Simulation summary

At the r²SCAN on HSE06 geometries level, a vacancy of P next to interstitial H in zinc-blende GaP [F-43m] (charge -1, spin 1/2, about Cs symmetry, nucleus: P with 4 Ga at 2.35 to 2.42 Å, 5.78 Å from the atom with the most spin, mean of 2 alike) (remark: the isotropic part lacks core polarization) shows an isotropic hfcc a(³¹P) of 82.3 MHz and a ³¹P anisotropic hyperfine coupling constant b (A∥ = a + 2b) of 9.96 MHz.